crystal & case & functional & remark & result \\
\hline
amorphous multicomponent oxide with In, Ga and Zn cations in a mole ratio of 10:1:1 & O atom (bonded to 3 In and 1 Zn; 3.89 Å from the defect) at an O vacancy holding one H (charge +1; as H on metal; the missing O was bonded to 4 In; nearest metals In at 2.0 Å, In at 2.5 Å, In at 2.6 Å, In at 3.4 Å and In at 4.2 Å) & HSE06 on r²SCAN geometries & such values missed their lab check; a learned potential made the glass & NQCC C_Q for ¹⁷O -2.55 MHz \\
tetragonal SnO & substitutional F impurity at the O site adjacent to a vacant Sn site (FO–VSn), charge -1, atom: O with 3 Sn at 2.10 to 2.12 Å, 2.4 Å from the defect & HSE06 ΔSCF on r²SCAN geometries & such values missed their lab check & O 1s BE shift vs. pristine crystal -0.64 eV \\
TiN(100) surface carrying 11.2 adsorbed sulfur atoms per nm², with no adsorbates beforehand & 0.71 nm² slab cell & RPBE//r²SCAN+rVV10 & a rebuilt layer, which a real surface needn't reach & work function (WF) 5.90 eV; work function change upon surface modification 3.27 eV \\
amorphous In-Zn-O with In:Zn = 5:1 & O atom (neighbours In at 2.10 Å (which has 5 O), In at 2.12 Å (5 O), In at 2.18 Å (6 O), In at 2.54 Å (6 O)), non-defective cell, melt-quench realization 4, spectrum broadened by 1 eV, photon energies calibrated using the experimental ZnO peak & LAK with a full core hole on r²SCAN geometries & such values missed their lab check; a learned potential made the glass & onset energy of the oxygen K-edge NEXAFS spectrum at the 0.25 Mb level 531.30 eV; O K-edge XAS centroid (528–548 eV) 538.25 eV; X-ray absorption peak energy E_p (O K edge, 1st of 3 peaks) 533.2 eV; O K-edge absorption peak energy (2nd of 3 peaks) 537.2 eV; photon energy at the 3rd of 3 O K-edge absorption maxima 539.1 eV \\